Calculated properties

With LAK on r²SCAN geometries, we obtain for a Zn atom (bonded to 4 O; 3.69 Å from the defect) at an O vacancy with one H 2.9 Å away (charge -1; as H on metal; the missing O was bonded to 4 Zn; the metals nearest to the vacant site are Zn at 1.5 Å, Zn at 1.6 Å, Zn at 1.8 Å, Zn at 2.3 Å and Zn at 3.2 Å) in amorphous indium zinc oxide with an atomic In:Zn ratio of 1:2 (remark: such values missed their lab check; a learned potential made the glass; it may ionize in a larger cell; metals trap two of the electrons, and in HSE06 such forms are almost never as stable as charge +1) a QCC C_Q for Zn-67 of -20.8 MHz.